Relaxed structures from a DFT study of interstitial Ni at the Ga core of the 90° Shockley partial in GaAs (F-43m)

They can include metastable forms and reference structures, such as a clean host or a free molecule. Learned potentials proposed many of the starting structures, and made any amorphous part.

The defect in the dipole's cell (As288Ga288Ni, charge +3, net moment 1 μB), relaxed in r2SCAN:
577
Lattice="19.6274 -19.6999 0.0151 21.968 19.6999 -0.0305 0 0 16.0337" pbc="T T T"
As 20.431 -16.825 0.014
Ga 22.715 -15.985 0.02
As 15.678 -13.537 0.011
As 22.616 -13.533 0.013
Ga 17.997 -12.714 0.013
Ga 24.89 -12.663 0.01
As 10.98 -10.261 0.02
As 17.968 -10.255 0.007
As 24.873 -10.225 0.003
Ga 20.285 -9.436 0.006
As 20.325 -6.978 0.001
As 27.201 -6.981 -0.002
Ga 22.641 -6.151 -0.001
Ga 29.506 -6.194 0.016
Ga 8.628 -6.097 0.013
As 29.565 -3.739 0.008
As 8.566 -3.611 0.014
Ga 3.821 -2.87 0.017
Ga 1.114 0.42 0.022
As 35.445 2.822 0.002
As 7.61 2.93 -0.001
Ga 23.471 3.713 -0.013
Ga 37.755 3.706 -0.011
As 16.659 6.133 -0.003
As 30.599 6.102 0.028
As 23.581 6.167 -0.008
Ga 32.937 6.948 -0.002
Ga 18.975 6.959 -0.009
Ga 25.915 6.982 -0.002
As 12.134 9.428 -0.009
As 19.008 9.413 -0.002
As 25.956 9.446 -0.004
Ga 14.434 10.213 0.024
Ga 21.312 10.25 -0.009
Ga 28.285 10.27 0.008
As 21.282 12.709 -0.012
As 28.273 12.746 -0.007
Ga 16.694 13.464 -0.012
Ga 23.587 13.536 -0.014
As 23.484 15.995 -0.022
Ga 18.856 16.796 -0.021
As 3.466 -0.416 0.084
Ga 7.985 0.496 0.069
Ga 14.052 0.46 0.07
Ga 30.585 3.616 0.082
As 14.408 12.648 0.066
Ga 31.877 -3.015 0.213
As 32.436 -0.627 0.723
As 34.73 -0.62 1.739
Ga 11.346 0.717 1.686
As 12.254 -3.604 1.879
As 28.791 -0.474 1.942
Ga 24.331 0.428 1.925
As 16.983 -16.82 2.012
Ga 19.283 -15.984 2.018
As 19.167 -13.534 2.014
As 26.033 -13.484 2.002
Ga 14.469 -12.755 2.016
Ga 21.467 -12.71 2.015
As 14.466 -10.272 2.009
As 21.437 -10.257 2.008
As 28.3 -10.234 1.997
Ga 30.612 -9.493 2.005
Ga 9.815 -9.406 2.027
Ga 16.801 -9.448 2.013
Ga 23.735 -9.425 2.01
As 30.607 -7.071 2.007
As 16.846 -6.979 2.014
As 23.768 -6.976 2.003
As 9.83 -6.908 2.016
Ga 19.181 -6.163 2.007
Ga 26.073 -6.168 1.999
Ga 12.18 -6.096 1.95
As 5.047 -3.663 2.024
As 19.312 -3.701 2.008
As 26.168 -3.713 1.993
Ga 35.111 -3.038 2.006
Ga 14.679 -2.876 1.977
Ga 21.649 -2.862 1.994
Ga 28.472 -2.93 2.009
As 15.117 -0.437 2.035
As 21.974 -0.414 1.974
Ga 17.452 0.408 1.986
Ga 39.281 0.43 1.972
As 4.234 2.877 2.007
As 17.666 2.856 1.984
As 24.63 2.874 1.979
As 10.867 3.07 2.013
Ga 34.154 3.568 2.007
Ga 19.996 3.698 1.98
Ga 27.007 3.671 1.991
Ga 6.47 3.786 1.994
Ga 13.171 3.824 2.025
As 20.113 6.149 1.995
As 27.085 6.139 1.996
As 34.099 6.068 1.994
As 13.252 6.238 2.008
Ga 29.434 6.938 2.037
Ga 8.682 7.044 1.969
Ga 15.564 6.979 2.01
Ga 22.43 6.987 1.994
As 15.578 9.413 2.021
As 22.471 9.444 1.996
As 29.462 9.427 2.012
Ga 17.871 10.236 2.004
Ga 24.79 10.271 1.997
As 17.836 12.683 2.003
As 24.771 12.734 1.992
Ga 20.122 13.52 1.993
Ga 27.091 13.57 1.998
As 20.013 15.974 1.982
Ga 22.294 16.813 1.979
As 21.975 19.27 1.987
Ga 32.894 -6.299 2.113
Ga 7.367 -2.787 2.053
Ga 4.67 0.436 2.058
As 31.707 2.77 2.134
As 32.858 -3.87 2.238
As 7.088 -0.324 2.188
Ga 31.036 0.396 2.45
As 11.755 -0.411 3.786
Ga 11.148 -2.833 3.926
As 38.084 -0.434 3.913
Ga 27.647 0.406 3.897
Ga 35.697 0.412 3.876
As 20.437 -16.826 4.021
Ga 22.721 -15.986 4.027
As 15.674 -13.549 4.015
As 22.611 -13.54 4.02
Ga 17.995 -12.724 4.016
Ga 24.894 -12.705 4.023
As 10.98 -10.271 4.025
As 17.971 -10.266 4.012
As 24.86 -10.264 4.014
Ga 27.151 -9.461 4.007
Ga 13.305 -9.41 4.006
Ga 20.287 -9.444 4.012
As 20.33 -6.987 4.006
As 27.157 -7.033 4.006
As 13.329 -6.918 3.988
Ga 29.468 -6.328 4.011
Ga 22.641 -6.153 4.005
Ga 15.685 -6.135 4.014
Ga 8.669 -6.034 4.028
As 29.462 -3.915 3.998
As 36.243 -3.77 4.029
As 15.786 -3.664 4.024
As 22.762 -3.698 3.996
As 8.683 -3.518 4.032
Ga 3.8 -2.878 4.017
Ga 18.165 -2.864 4.004
Ga 25.077 -2.874 3.993
As 3.479 -0.42 4.018
As 18.484 -0.415 4.031
As 25.347 -0.422 3.965
Ga 1.143 0.424 3.995
Ga 14.057 0.437 4.05
Ga 20.851 0.422 3.992
As 28.145 2.829 4.018
As 14.276 2.888 3.98
As 21.128 2.87 3.983
As 35.416 2.853 3.994
As 7.533 3.009 4.028
Ga 16.58 3.699 3.999
Ga 23.473 3.703 3.981
Ga 37.753 3.695 3.978
As 16.676 6.145 4.01
As 23.586 6.163 3.992
As 9.818 6.3 3.985
Ga 32.938 6.934 4.006
Ga 12.127 7.035 4.015
Ga 18.982 6.966 4.001
Ga 25.921 6.984 3.996
As 19.013 9.415 4.003
As 12.127 9.455 4.011
As 25.966 9.454 3.997
Ga 14.441 10.198 4.035
Ga 21.313 10.252 4.001
Ga 28.298 10.289 4.008
As 21.28 12.708 3.997
As 28.305 12.776 3.998
Ga 16.694 13.48 4.015
Ga 23.583 13.532 3.993
As 23.47 15.989 3.985
Ga 18.859 16.815 3.978
Ga 30.568 3.608 4.129
Ga 9.775 3.897 4.057
As 30.593 6.094 4.07
As 14.426 12.624 4.075
Ga 31.672 -3.042 4.241
Ga 8.049 0.629 4.296
As 31.156 -0.639 4.768
Ga 10.271 0.636 5.4
As 28.852 -0.621 5.756
As 34.784 -0.484 5.925
Ga 39.256 0.418 5.925
As 16.959 -16.829 6.016
Ga 19.267 -15.998 6.022
As 19.157 -13.545 6.023
As 26.028 -13.488 6.043
Ga 14.506 -12.714 6.02
Ga 21.46 -12.722 6.025
As 21.429 -10.268 6.019
As 14.485 -10.246 6.007
As 28.298 -10.228 6.019
Ga 30.607 -9.472 6.034
Ga 9.816 -9.412 6.029
Ga 16.815 -9.436 6.013
Ga 23.727 -9.437 6.016
As 16.857 -6.975 6.005
As 23.756 -6.99 6.011
As 30.605 -7.047 6.038
As 9.828 -6.917 6.029
Ga 19.189 -6.159 6.006
Ga 26.059 -6.198 6.013
Ga 12.174 -6.084 6.009
As 26.129 -3.753 6.007
As 5.004 -3.703 6.017
As 19.318 -3.701 5.997
As 12.23 -3.587 6.009
Ga 28.429 -3.024 5.982
Ga 21.653 -2.864 5.999
Ga 35.086 -2.946 6.015
Ga 7.31 -2.83 6.025
Ga 14.641 -2.809 6.043
As 21.968 -0.415 5.991
Ga 17.338 0.422 6.047
Ga 24.295 0.441 5.981
As 4.21 2.884 6.029
As 10.928 2.946 5.953
As 17.69 2.864 6
As 24.607 2.884 5.995
Ga 13.215 3.747 5.988
Ga 20.013 3.694 5.994
Ga 26.969 3.697 5.993
Ga 34.234 3.684 6.036
As 20.12 6.149 6.003
As 34.152 6.146 6.01
As 13.252 6.182 5.997
As 27.071 6.157 6.008
Ga 8.681 7.047 6.005
Ga 15.555 6.971 6.017
Ga 22.435 6.978 5.999
Ga 29.417 6.965 6.045
As 15.576 9.407 6.036
As 22.47 9.436 6.003
As 29.454 9.442 6.02
Ga 17.873 10.224 6.008
Ga 24.787 10.254 6.002
As 17.845 12.668 6.007
As 24.756 12.716 5.998
Ga 20.124 13.529 5.999
Ga 27.072 13.537 5.998
As 20.015 15.986 5.987
Ga 22.298 16.823 5.988
As 21.989 19.283 5.962
Ga 32.903 -6.288 6.09
As 6.772 -0.411 6.113
Ga 4.477 0.433 6.064
As 31.906 2.82 6.149
Ga 6.461 3.778 6.052
As 32.872 -3.856 6.17
As 14.941 -0.352 6.167
Ga 32.556 0.44 6.458
As 10.193 -0.406 7.685
Ga 10.828 -2.808 7.922
As 25.503 -0.417 7.922
Ga 27.899 0.42 7.888
Ga 35.939 0.387 7.88
As 20.42 -16.828 8.033
Ga 22.702 -15.987 8.043
As 15.677 -13.539 8.028
As 22.612 -13.534 8.033
Ga 17.997 -12.718 8.029
Ga 24.887 -12.665 8.032
As 10.979 -10.262 8.037
As 17.97 -10.26 8.021
As 24.871 -10.226 8.024
Ga 13.313 -9.434 8.014
Ga 20.286 -9.439 8.021
Ga 27.172 -9.42 8.023
As 13.357 -6.958 7.99
As 20.327 -6.98 8.014
As 27.2 -6.978 8.022
Ga 15.705 -6.158 8.009
Ga 22.642 -6.15 8.014
Ga 29.506 -6.193 8.034
Ga 8.6 -6.135 8.033
As 36.236 -3.795 8.003
As 8.509 -3.668 8.036
As 15.833 -3.696 7.998
As 22.767 -3.69 8.005
As 29.565 -3.738 8.026
Ga 3.815 -2.874 8.034
Ga 18.194 -2.878 8.003
Ga 25.086 -2.858 8.003
As 18.535 -0.431 7.99
As 38.239 -0.439 7.966
Ga 1.107 0.418 8.036
Ga 20.859 0.426 7.984
As 35.445 2.821 8.019
As 7.613 2.892 8.019
As 21.138 2.872 8.001
As 28.178 2.858 7.976
As 14.346 3.005 8.006
Ga 23.472 3.711 8.001
Ga 37.756 3.705 8.006
Ga 9.852 3.794 7.964
Ga 16.641 3.756 8.003
As 30.597 6.101 8.045
As 9.83 6.22 7.984
As 16.708 6.187 8.016
As 23.58 6.165 8.008
Ga 32.936 6.947 8.015
Ga 12.13 6.996 7.999
Ga 19.006 6.995 8.009
Ga 25.912 6.975 8.014
As 12.131 9.421 8.006
As 19.025 9.439 8.015
As 25.948 9.437 8.012
Ga 14.431 10.211 8.041
Ga 21.324 10.265 8.007
Ga 28.275 10.252 8.025
As 21.286 12.72 8.005
As 28.25 12.721 8.011
Ga 16.694 13.465 8.005
Ga 23.589 13.54 8.004
As 23.479 15.997 7.996
Ga 18.858 16.797 7.995
As 3.455 -0.421 8.095
Ga 7.896 0.424 8.105
Ga 30.583 3.616 8.097
As 14.408 12.647 8.083
Ga 31.878 -3.015 8.23
Ga 13.903 0.62 8.229
As 32.437 -0.627 8.741
Ga 11.63 0.607 9.35
As 34.731 -0.621 9.756
As 12.245 -3.59 9.87
Ga 24.337 0.431 9.935
As 10.969 2.925 9.931
As 16.98 -16.822 10.031
Ga 19.28 -15.986 10.04
As 19.164 -13.536 10.033
As 26.034 -13.496 10.018
Ga 14.468 -12.756 10.033
Ga 21.464 -12.71 10.034
As 14.466 -10.273 10.024
As 21.434 -10.257 10.026
As 28.302 -10.254 10.018
Ga 16.801 -9.451 10.025
Ga 30.609 -9.495 10.017
Ga 9.816 -9.405 10.045
Ga 23.732 -9.423 10.027
As 30.605 -7.073 10.023
As 16.849 -6.984 10.02
As 23.767 -6.973 10.02
As 9.831 -6.91 10.032
Ga 19.183 -6.165 10.018
Ga 26.07 -6.162 10.019
Ga 12.18 -6.08 9.96
As 5.028 -3.677 10.046
As 19.317 -3.704 10.012
As 26.166 -3.709 10.01
Ga 35.112 -3.039 10.023
Ga 21.652 -2.861 10.006
Ga 28.471 -2.928 10.025
Ga 14.681 -2.834 9.978
As 28.789 -0.472 9.958
As 15.198 -0.411 10.032
As 21.986 -0.412 9.975
Ga 17.5 0.421 10.008
Ga 39.284 0.429 9.991
As 4.223 2.872 10.027
As 17.714 2.871 10.004
As 24.63 2.877 9.997
Ga 34.153 3.567 10.024
Ga 20.024 3.705 10.008
Ga 27.006 3.671 10.009
Ga 6.465 3.769 9.985
Ga 13.209 3.834 9.986
As 27.084 6.139 10.014
As 34.098 6.067 10.011
As 13.267 6.245 10.018
As 20.127 6.157 10.012
Ga 8.692 7.017 9.984
Ga 15.576 6.992 10.02
Ga 22.438 6.99 10.013
As 15.582 9.423 10.039
As 22.474 9.446 10.014
As 29.461 9.426 10.03
Ga 17.876 10.243 10.021
Ga 24.79 10.268 10.016
As 17.838 12.689 10.021
As 24.765 12.73 10.011
Ga 20.125 13.524 10.012
Ga 27.083 13.559 10.018
As 20.014 15.977 10.001
Ga 22.295 16.814 10.001
As 21.98 19.272 10.011
Ga 32.894 -6.3 10.13
Ga 7.347 -2.814 10.081
Ga 4.627 0.428 10.088
Ga 29.434 6.938 10.055
As 7.012 -0.358 10.222
As 31.705 2.771 10.151
As 32.858 -3.871 10.255
Ga 31.034 0.396 10.466
As 11.809 -0.394 11.643
Ga 11.183 -2.786 11.926
As 38.084 -0.434 11.932
Ga 27.646 0.407 11.914
Ga 35.697 0.412 11.894
Ga 9.812 3.801 11.918
As 20.437 -16.826 12.042
Ga 22.72 -15.987 12.048
As 15.673 -13.549 12.033
As 22.61 -13.54 12.038
Ga 17.993 -12.723 12.034
Ga 24.892 -12.705 12.031
As 10.981 -10.27 12.043
As 17.969 -10.265 12.028
As 24.859 -10.264 12.028
Ga 27.152 -9.465 12.019
Ga 13.305 -9.407 12.02
Ga 20.285 -9.443 12.028
As 20.328 -6.985 12.021
As 27.156 -7.035 12.021
As 13.332 -6.916 11.994
Ga 29.467 -6.328 12.027
Ga 22.639 -6.151 12.021
Ga 15.691 -6.145 12.017
Ga 8.677 -6.022 12.041
As 29.461 -3.915 12.014
As 36.243 -3.77 12.047
As 15.803 -3.68 12.005
As 22.761 -3.696 12.012
As 8.705 -3.505 12.045
Ga 3.799 -2.88 12.042
Ga 18.181 -2.872 12.011
Ga 25.076 -2.87 12.011
As 18.556 -0.428 12.026
As 25.345 -0.418 11.982
Ga 1.141 0.423 12.027
Ga 14.088 0.408 12.026
Ga 20.898 0.422 12.007
As 28.145 2.83 12.036
As 14.29 2.874 11.963
As 21.144 2.873 12.012
As 35.415 2.853 12.012
As 7.541 3 12.023
Ga 16.586 3.697 11.997
Ga 23.482 3.707 12.006
Ga 37.751 3.695 11.997
As 16.681 6.145 12.021
As 9.844 6.229 11.983
As 23.591 6.167 12.013
Ga 32.938 6.935 12.024
Ga 12.129 7.039 12.009
Ga 18.985 6.967 12.014
Ga 25.925 6.987 12.016
As 19.014 9.417 12.02
As 12.124 9.457 12.023
As 25.969 9.457 12.016
Ga 21.314 10.253 12.018
Ga 28.302 10.293 12.026
As 21.28 12.708 12.016
As 28.31 12.78 12.016
Ga 16.694 13.48 12.033
Ga 23.583 13.531 12.014
As 23.469 15.987 12.007
Ga 18.858 16.815 11.997
As 3.473 -0.422 12.063
Ga 30.568 3.609 12.147
As 30.593 6.095 12.088
Ga 14.44 10.198 12.051
As 14.425 12.624 12.093
Ga 31.671 -3.043 12.258
Ga 8.001 0.617 12.287
As 31.154 -0.639 12.784
Ga 10.293 0.631 13.205
As 28.85 -0.621 13.773
As 34.783 -0.484 13.942
Ga 39.254 0.419 13.946
Ga 13.212 3.791 13.919
As 16.959 -16.828 14.035
Ga 19.268 -15.996 14.042
As 19.156 -13.543 14.041
Ga 14.506 -12.712 14.037
Ga 21.459 -12.719 14.042
As 21.427 -10.265 14.036
As 14.484 -10.244 14.023
As 28.305 -10.244 14.022
Ga 30.608 -9.473 14.047
Ga 9.819 -9.405 14.047
Ga 16.815 -9.436 14.03
Ga 23.725 -9.437 14.03
As 16.857 -6.975 14.019
As 23.754 -6.989 14.027
As 9.837 -6.907 14.042
Ga 19.189 -6.161 14.024
Ga 26.058 -6.196 14.026
Ga 12.185 -6.082 14.018
As 26.127 -3.752 14.023
As 5.022 -3.694 14.037
As 19.321 -3.704 14.014
As 12.26 -3.585 14.004
Ga 28.427 -3.025 13.999
Ga 14.68 -2.865 14.033
Ga 21.657 -2.864 14.018
Ga 35.084 -2.946 14.033
Ga 7.334 -2.822 14.035
As 21.98 -0.416 14.021
Ga 17.432 0.403 14.029
Ga 24.304 0.441 14.007
As 4.229 2.885 14.042
As 17.679 2.85 14.005
As 24.613 2.885 14.018
As 10.927 2.958 13.969
Ga 20.01 3.695 14.017
Ga 26.974 3.7 14.014
Ga 6.473 3.792 14.044
As 20.115 6.148 14.02
As 34.152 6.147 14.027
As 13.25 6.215 14.005
As 27.074 6.161 14.027
Ga 8.693 7.026 13.99
Ga 15.559 6.974 14.023
Ga 22.434 6.979 14.018
As 22.47 9.436 14.021
As 29.458 9.448 14.038
Ga 17.874 10.224 14.024
Ga 24.789 10.258 14.02
As 17.845 12.667 14.025
As 24.763 12.719 14.016
Ga 20.124 13.527 14.017
Ga 27.08 13.546 14.015
As 20.014 15.985 14.006
Ga 22.297 16.822 14.009
As 21.984 19.282 13.989
As 26.033 -13.48 14.051
As 30.605 -7.047 14.054
Ga 32.902 -6.288 14.107
As 15.073 -0.424 14.077
Ga 4.507 0.43 14.098
Ga 34.234 3.685 14.054
Ga 29.42 6.969 14.064
As 15.577 9.408 14.053
As 32.871 -3.856 14.187
As 6.817 -0.399 14.159
As 31.907 2.821 14.166
Ga 32.555 0.44 14.474
As 10.403 -0.335 15.612
Ni 12.01 1.372 15.552
Ga 10.92 -2.791 15.946
As 25.504 -0.419 15.947
Ga 27.9 0.419 15.908
Ga 35.936 0.388 15.897
Ga 13.314 -9.434 16.031
Ga 27.175 -9.424 16.026
As 13.358 -6.957 16.007
Ga 15.709 -6.167 16.03
As 36.234 -3.796 16.019
As 15.841 -3.707 16.023
As 22.766 -3.691 16.026
Ga 18.201 -2.886 16.025
Ga 25.086 -2.86 16.022
As 18.538 -0.439 16.022
As 38.234 -0.44 15.984
Ga 20.862 0.422 16.013
As 14.169 2.94 16.009
As 21.133 2.87 16.02
As 28.181 2.857 15.994
Ga 16.58 3.683 16.001
Ga 9.829 3.844 15.985
As 9.831 6.258 15.997
Ga 12.134 7.007 16.019
